First-principles data

phonons at Γ and the response to a field (r2SCAN) gives Ga2GeS (I-42d, No. 122) (temperature: 900, bands: hse06, carriers: electrons, doping: 19) a static dielectric constant ε_s (AMSET input) of 15.3 and an effective polar optical phonon energy of 36 meV. r2SCAN predicts that TiTc2Bi (Fm-3m, No. 225) has a magnetic moment of 0.00 μB per atom. r2SCAN+rVV10 gives MoCr2 (Fd-3m) a magnetic moment of 0.00 μB per atom. r2SCANh, of the electrons alone, at long wavelengths predicts that Pb2Ti3O8 (P2_1/m, No. 11) has an optical anisotropy Δn of 0.085 and a refr. index of 2.288.